BaTiSe3 [Cmc21] / r2SCAN meta-GGA / energy of formation -1.76 eV per atom
CaGe [#14] / r2SCAN meta-GGA / energy of formation -0.69 eV per atom
Ti<sub>8</sub>Ta<sub>24</sub>CuHg<sub>7</sub> [#99] / r2SCAN meta-GGA / energy of formation -0.02 eV per atom
Mo<sub>4</sub>Ni<sub>6</sub>AlSi [#166] / r2SCAN meta-GGA / energy of formation -0.29 eV per atom